NbO₆Pb₂Sb (Amm2, no. 38) by HSE06@PBE => calculated energy gap 3.0 eV
FeNi₄Pd₂Pt (Pmm2, no. 25), -0.5% equibiaxial strain in (010) by PBEsol => density of states within about 0.2 eV of the Fermi energy 1.122 states/eV per atom, degree of spin polarisation around EF -52.63 %, highest spin moment of any atom 2.900 μB, strain energy Es 0.523 meV atom⁻¹, avg. in-plane stress (+ = tension) -1.372 GPa
CuC5As3H4S (P21), at 4 GPa by r2SCAN+rVV10 => density of states within about 0.4 eV of the Fermi energy 0.140 states/eV per atom
C₄GeSi₅ (I4̄, no. 82), -1% equibiaxial strain in (001) by PBE => strain energy Es 2.569 meV atom⁻¹, avg. in-plane stress (+ = tension) -3.423 GPa
ScInN2 (R-3m), -1% biaxial strain in the (0001) plane by PBE => strain energy Es 3.425 meV atom⁻¹, avg. in-plane stress (+ = tension) -4.294 GPa
MoRe3S4Te4 (R3m) by PBE => lattice parameter a 7.171 Å, lattice constant c 17.91 Å, crystal density 8.079 g/cm^3, average nearest-neighbour interatomic distance 2.508 Å, d_min(S–first shell) 2.347 Å, distance from S to its farthest first-shell neighbor 2.353 Å
Pb₂ZrTiO₆ (PZT 50/50) (Pmm2, no. 25), initial symmetry Pmm2 by MACE-MPA-0 (machine-learned potential) => enthalpy of formation -2.5 eV/atom
Al₂C₄Ti₃W₃ (P3̄m1, no. 164) by r2SCAN => calculated energy gap 0.0 eV
Al3P2As (Cc) by optB86b-vdW (remark: doubtful: it includes the strain energy of another functional's geometry) => energy relative to the ordered Imm2 structure -0.408 meV atom⁻¹
MgSn3O4 (P4mm), at 0.5 GPa by HSE06@PBE => calculated minimum vertical band gap 2.429 eV
Ga3AlO6 (Cm), +2% biaxial strain in the (001) plane by GFN1-xTB (tight binding) => strain energy Es 6.923 meV atom⁻¹, avg. in-plane stress (+ = tension) 4.875 GPa
AlNaO₄Si (P6₃, no. 173) by LDA => calculated minimum vertical band gap 3.971 eV